* BiF$_{6}$Ir [No. 148]: DFT (r2SCAN) ρ 7.189 g cm⁻³, average nearest-neighbor distance 2.049 Å, unit-cell parameter a 5.201 Å, c 15.24 Å, average distance from the Ir site to its 6 nearest neighbors 2.016 Å
* Mg$_{2}$Pb$_{3}$SSe$_{4}$ [No. 160]: hybrid DFT (HSE06) ρ 5.189 g cm⁻³, average nearest-neighbor distance 2.714 Å, unit-cell parameter a 4.279 Å, c 61.63 Å, average distance from the Pb site to its 4 nearest neighbors 2.932 Å